Calculated properties

Calculations on triclinic AlPSe3S (No. 1) with r²SCAN+rVV10 yield an electron density of states mass of 0.66 m_e, an effective density of conduction states at 300 K of 1.3e+19 per cm³, a distance to the next conduction band of 1.45 eV, a hole mass of 1.0 m_e, a hole density of states mass of 1.2 m_e and an effective density of valence states at 300 K of 3.4e+19 per cm³.

With r²SCAN+rVV10, we obtain for tetragonal ZrCs2I2Br4 (No. 139) an electron density of states mass of 4.6 m_e, an effective density of conduction states at 300 K of 2.5e+20 per cm³, a distance to the next conduction band of 0.00 eV, a hole mass of 1.3 m_e, a hole density of states mass of 2.9 m_e and an effective density of valence states at 300 K of 1.2e+20 per cm³.

Calculations on RbSbCl6 (C2/c) with r²SCAN+rVV10 yield an electron density of states mass of 2.2 m_e, an effective density of conduction states at 300 K of 8.2e+19 per cm³, a distance to the next conduction band of 0.04 eV, a hole mass of 6.7 m_e, a hole density of states mass of 9.6 m_e and an effective density of valence states at 300 K of 7.5e+20 per cm³.

With r²SCAN, we obtain for BaAl2Si2O8 (P-3m1) an electron density of states mass of 0.57 m_e, an effective density of conduction states at 300 K of 1.1e+19 per cm³, a distance to the next conduction band of 1.88 eV, a hole mass of 2.0 m_e, a hole density of states mass of 3.7 m_e and an effective density of valence states at 300 K of 1.8e+20 per cm³.

Calculations on cubic Np3PbK4O12 (No. 229) with r²SCAN yield an electron density of states mass of 5.6 m_e, an effective density of conduction states at 300 K of 3.3e+20 per cm³, a distance to the next conduction band of its spin of 0.00 eV, a hole mass of 22 m_e, a hole density of states mass of 11 m_e and an effective density of valence states at 300 K of 9.3e+20 per cm³.

With r²SCAN, we obtain for Na2Hg(CO3)2 (R-3) an electron density of states mass of 0.73 m_e, an effective density of conduction states at 300 K of 1.6e+19 per cm³, a distance to the next conduction band of 2.94 eV, a hole mass of 4.1 m_e, a hole density of states mass of 9.9 m_e and an effective density of valence states at 300 K of 7.9e+20 per cm³.

With r²SCAN+rVV10, we obtain for triclinic C13H10O3S4 (No. 2) an electron density of states mass of 9.5 m_e, an effective density of conduction states at 300 K of 7.3e+20 per cm³, a distance to the next conduction band of 0.12 eV, a hole mass of 4.7 m_e, a hole density of states mass of 3.7 m_e and an effective density of valence states at 300 K of 1.8e+20 per cm³.

With r²SCAN, we obtain for monoclinic Na2AlCO7P (No. 11) an electron density of states mass of 0.58 m_e, an effective density of conduction states at 300 K of 1.1e+19 per cm³, a distance to the next conduction band of 1.01 eV, a hole mass of 24 m_e, a hole density of states mass of 19 m_e and an effective density of valence states at 300 K of 2e+21 per cm³.

With r²SCAN+U, we obtain for monoclinic Ni3Ba2NaO6 (No. 12) an electron density of states mass of 11 m_e, an effective density of conduction states at 300 K of 9.5e+20 per cm³, a distance to the next conduction band of its spin of 0.00 eV, a distance to the conduction bottom of the other spin of 0.78 eV, a hole mass of 12 m_e and a hole density of states mass of 9.1 m_e.

With r²SCAN, we obtain for monoclinic Li3Ge3P7 (No. 11) an electron density of states mass of 0.41 m_e, an effective density of conduction states at 300 K of 6.7e+18 per cm³, a distance to the next conduction band of 0.27 eV, a hole mass of 0.48 m_e, a hole density of states mass of 0.87 m_e and an effective density of valence states at 300 K of 2e+19 per cm³.

Calculations on SbH3C2O4F6 (Cc) with r²SCAN+rVV10 yield an electron density of states mass of 12 m_e, an effective density of conduction states at 300 K of 1.1e+21 per cm³, a distance to the next conduction band of 0.00 eV, a hole mass of 19 m_e, a hole density of states mass of 12 m_e and an effective density of valence states at 300 K of 1e+21 per cm³.

With r²SCAN, we obtain for monoclinic Ag2Sr2F7 (No. 12) an electron density of states mass of 16 m_e, an effective density of conduction states at 300 K of 1.6e+21 per cm³, a distance to the next conduction band of its spin of 2.61 eV, a hole mass of 11 m_e, a hole density of states mass of 11 m_e and an effective density of valence states at 300 K of 8.9e+20 per cm³.